First-principles data

[PET-OMat-S (machine-learned potential)] monoclinic VTa2TiO8 (#10) (remark: doubtful: the cell and its end members may not have kept one structure): ΔH_mix relative to TiV3O8 (P2/m) and TiTa3O8 (P2/m) = -150.8 meV/atom